Calculated properties

formula & space group & case & method & result \\
\hline
ordered MgS$_{0.5}$Se$_{0.5}$ & R$\bar{3}$m, #166 & - & HSE06+BSE & refractive index at 589 nm with excitons 2.639 \\
KAlTe$_{2}$ & I4/mcm, #140 & - & DFT (LDA) & formation energy -0.8 eV/atom \\
MoN$_{2}$ & P$\bar{6}$m2, #187 & -3% biaxial strain in (0001), no Poisson relaxation & DFT-PBEsol & energy relative to the unstrained cell 42.69 meV/atom; mean in-plane stress, positive in tension -25.66 GPa \\
HfAuAl & F-43m & -0.5% biaxial strain in the (001) plane & PET-OMAD-S (machine-learned potential) & energy relative to the unstrained cell 0.684 meV/atom; mean in-plane stress, positive in tension -1.066 GPa \\